Calculated properties

Within DFT (PBE), Zr₂S₃Se (space group P3m1) is found to have a hole effective mass (harmonic mean over directions) of 0.299 m_0. Within DFT (PBE), cubic SnO₂ (space group Pa3̄) (remark: doubtful) is found to have a hole effective mass (harmonic mean over directions) of 2.701 m_0. Within DFT (PBEsol), LaLuSc₂O₆ (space group R32) is found to have a hole effective mass (harmonic mean over directions) of 0.805 m_0. Within DFT (r2SCAN), LiLaHfTiO₆ (space group F4̄3m) (at p = 5 GPa) (remark: doubtful) is found to have a hole effective mass (harmonic mean over directions) of 1.395 m_0. Within DFT (PBEsol), BaSrTi2O6 (space group P4/mmm) (+1.2% biaxial strain in the (110) plane) (remark: doubtful) is found to have a hole effective mass (harmonic mean over directions) of 1.128 m_0. Within DFT (PBE), InGaMgO₄ (space group R3m) (remark: doubtful) is found to have a hole effective mass (harmonic mean over directions) of 2.901 m_0. NaGaSe₂ (space group I4̄2d) was studied in DFT (PBE), where its hole effective mass (harmonic mean over directions) equals 0.471 m_0. GaLuO₃ (space group Imm2) was studied in DFT (PBEsol) (remark: doubtful), where its hole effective mass (harmonic mean over directions) equals 1.477 m_0. Within PW91, perovskite CsCdF₃ (under biaxial strain of -2.4% in the (001) plane) (remark: doubtful) is found to have a hole effective mass (harmonic mean over directions) of 0.916 m_0. PbHgSSe (space group P63mc) was studied in DFT (LDA), where its hole effective mass (harmonic mean over directions) equals 1.447 m_0. Within DFT (r2SCAN), Zn₄SiGe₃N₈ (space group P1) (-1.2% uniaxial strain parallel to [010]) is found to have a hole effective mass (harmonic mean over directions) of 1.253 m_0, a strain energy of 1.039 meV/atom and a uniaxial stress σ (positive in tension) of -2.366 GPa. Al₈As₇Sb (space group Pm) was studied in DFT (LDA), where its hole effective mass (harmonic mean over directions) equals 0.277 m_0. Within DFT (LDA), ZrSnGeSi₃N₈ (space group R3m) is found to have a hole effective mass (harmonic mean over directions) of 0.548 m_0. Within LAK, ZnGeO2 (space group P4mm) (remark: doubtful) is found to have a hole effective mass (harmonic mean over directions) of 0.922 m_0. Within DFT (PBEsol), LiBiO3 (space group R-3c) (at 7.5 GPa) (remark: doubtful) is found to have a hole effective mass (harmonic mean over directions) of 2.367 m_0. Within DFT (PBEsol), RbK₅Cl₆ (space group C2/m) (under biaxial strain of +2.25% in the (100) plane) is found to have a hole effective mass (harmonic mean over directions) of 1.596 m_0, a strain energy of 2.200 meV/atom and a mean in-plane stress σ∥ (positive = tensile) of 0.536 GPa. Within DFT (PBE), HfZr₃O₈ (space group C222) (+2.25% biaxial (001) strain at constant perpendicular cell length) (remark: doubtful) is found to have a hole effective mass (harmonic mean over directions) of 1.281 m_0. K₂Ge₂Se₅ (space group P2₁/m) ([001]–[010] shear strain: +6.75%) was studied in DFT (PBE) (remark: doubtful: the cell may not be fully relaxed), where its hole effective mass (harmonic mean over directions) equals 2.792 m_0 and its strain energy equals 1.054 meV/atom. Si₂GeO₆ (space group C2) (+2.25% biaxial (001) strain at constant perpendicular cell length) was studied in DFT (PBEsol) (remark: doubtful), where its hole effective mass (harmonic mean over directions) equals 3.280 m_0. Within DFT (LDA), Ge₃Hf₃N₈ (space group P6̄) is found to have a hole effective mass (harmonic mean over directions) of 1.297 m_0. Within DFT (PBE), rhombohedral KNbO₃ (under biaxial strain of +1% in the (0001) plane) (remark: doubtful) is found to have a hole effective mass (harmonic mean over directions) of 1.758 m_0. corundum-type In₂O₃ was studied in PBE+D3 (remark: doubtful), where its hole effective mass (harmonic mean over directions) equals 1.656 m_0. Within revPBE+D3(BJ), SrMgSeTe (space group R3m) is found to have a hole effective mass (harmonic mean over directions) of 0.432 m_0, a G_VRH of 28.91 GPa, a Hill-averaged Young's modulus of 72.37 GPa, a C11 of 84.07 GPa and a C12 of 29.99 GPa. GeSn₃Si₂N₈ (space group C2) (under biaxial strain of +1.5% in the (001) plane) was studied in DFT (PBEsol), where its hole effective mass (harmonic mean over directions) equals 1.574 m_0, its strain energy equals 4.625 meV/atom and its mean in-plane stress σ∥ (positive = tensile) equals 4.453 GPa.